DFT results

Ba2Fe2Rh2SbAs3 (space group C2, #5) by DFT (LDA) => volume 20 Å³/atom
Pd8TeS (space group P-4, #81), -0.8% (001) biaxial strain by r2SCAN+SOC => volume 16 Å³/atom
In3Ga3Sb2As3P (space group Cm, #8) by PET-MAD-S 1.6 (machine-learned potential) => volume 27 Å³/atom
SrMg2Bi2 (space group I4/mmm, #139), +2% (001) biaxial strain by PBEsol+D3 => volume 31 Å³/atom
β1-Cu3Al (space group Fm-3m, #225) by DFT-HSE06 => volume 12 Å³/atom
CdZnIn4O8 (space group F-43m, #216) by DFT-r2SCAN => volume 13 Å³/atom
NH4At (space group Imm2, #44), -2% (001) biaxial strain by DFT-r2SCAN => volume 17 Å³/atom
MgCdZn2Te4 (space group Cm, #8) by SevenNet-0+D3(BJ) (machine-learned potential) => volume 31 Å³/atom